First-principles data

Task: estimate the SevenNet-l3i5 (machine-learned potential) result for L12 CrNi3 (space group Pm-3m) (+2% uniaxial strain along [001]) (remark: without LO-TO splitting).
Answer: highest optical phonon frequency at Γ 283 1/cm

Q: What does PBEsol give for Cu3Sc3SiSe8 (space group P-4) (remark: doubtful)?
A: The ⟨ε∞⟩ is 8.970 and the orientationally averaged refractive index in the long-wavelength limit is 2.995.

Task: estimate the r2SCAN result for CuSnBi (space group P6_3mc) (at 1 GPa).
Answer: density of states N(E) averaged over approximately EF ± 0.2 eV 0.384 states/eV per atom

Task: estimate the HSE06 result for CsCuS (space group Cmcm) (ε = +2.4% along [010], all other strain components zero).
Answer: calculated minimum direct energy gap 2.719 eV